the decomposition of surface-bound HCHO to surface-bound HCO and H on Ir(111) with 2.9 coadsorbed PF3 per nm² (1.03 nm² cell) was studied in harmonic transition-state theory on rev-vdW-DF2 (remark: this method missed its lab check on clean surfaces' barriers; any barrier to entering the layer is left out; the saddle is mainly another motion than the bond's breaking), where its log₁₀ of the reaction probability per gas-surface collision at 300 °C, without blocking by the layer equals 0.0.

the reaction SiH3N(CH3)2* → SiH2N(CH3)2* + H* on Co/Si-terminated CoSi(100) precovered with 2.6 acac per nm² (1.56 nm² cell, acac: acetylacetonate) was studied in harmonic transition-state theory on rev-vdW-DF2 (remark: this method missed its lab check on clean surfaces' barriers; any barrier to entering the layer is left out; may be too fast, as any rise to the separated fragments isn't counted), where its log₁₀ of the reaction probability per gas-surface collision at 300 °C, without blocking by the layer equals -4.4.

Within harmonic transition-state theory on RPBE//rev-vdW-DF2, H2O2* → OOH* + H* on Mo(110) precovered with 8.9 Cl/nm² (1.12 nm² cell) (remark: only an estimate, as no saddle converged; may be too fast, as any rise to the separated fragments isn't counted; a reactant or product has no intact minimum) is found to have a log₁₀ of the reaction probability per gas-surface collision at 300 °C, without blocking by the layer of -17.2.

Within harmonic transition-state theory on optB88-vdW//rev-vdW-DF2, the reaction SiH(CH3)3* → Si(CH3)3* + H* on Ru(0001) precovered with 11.8 F per nm² (1.02 nm² cell) (remark: the same calculation in rev-vdW-DF2 missed its lab check on clean surfaces' barriers; the barrier may be too high, as the path starts above the reactants' lowest state; any barrier to entering the layer is left out; may be too fast, as any rise to the separated fragments isn't counted) is found to have a log₁₀ of the reaction probability per gas-surface collision at 300 °C, without blocking by the layer of -5.7.

Within harmonic transition-state theory on rev-vdW-DF2, the reaction Rh(cod)(Cp)* → Rh(cyclo[CH2CH2CHCHCH2CHCHCH])(Cp)* + H* on Rh(211) precovered with 7.3 CO per nm² (1.78 nm² cell, cod: 1,5-cyclooctadiene) (remark: this method missed its lab check on clean surfaces' barriers; the barrier may be far too high, as the path may not begin at the reactant's lowest pose; may be too fast, as any rise to the separated fragments isn't counted) is found to have a log₁₀ of the reaction probability per gas-surface collision at 300 °C, without blocking by the layer of 0.0.

Ni(CO)4* ⟶ Ni(CO)3* + CO* on Ni/Si-terminated NiSi(111) with a N(CH3)2 areal density of 2.6 per nm² (1.16 nm² cell) was studied in harmonic transition-state theory on rev-vdW-DF2 (remark: this method missed its lab check on clean surfaces' barriers; the layer rearranges into a higher form than its reference, and a lower one may exist; any barrier to entering the layer is left out; may be too fast, as any rise to the separated fragments isn't counted), where its log₁₀ of the reaction probability per gas-surface collision at 300 °C, without blocking by the layer equals -5.9.